Simulation summary

When trivalent Ge center back-bonded to two Ge atoms and one O atom near the Ge(001)/GeO2 interface (0.9 Å into the Ge from interface 1, total charge 0, reaction: Ge-H + H′2 → Ge-H′ + HH′) is calculated with RPBE + transition-state theory with a kT/h prefactor (remark: one path at one site in one model; an end point may not be fully relaxed; more than one step, with one saddle converged; the path dips below its end; not checked against measurements), the log10 of the zero-point-corrected reverse rate per second (at 125 °C) is -18.7 and the log10 of the zero-point-corrected reverse rate per second (at 400 °C) is -5.6. When the point defect Nb_In in ZnInGaO4 in #160 (orientationally averaged, ordered configuration, 1×10²⁰ cm⁻³ defects in the +2 charge state, without scattering by free carriers) is calculated with HSE06 (partly with r2SCAN force constants) + T-matrix and Boltzmann transport (remark: the same calculation in r2SCAN missed its lab check on dopants that give free carriers; the change in the bonds probably reaches beyond the atoms calculated; the real, disordered material conducts heat much less well), the lattice thermal conductivity at 300 K (with only the defect's mass change) is 25.2 W/(m K).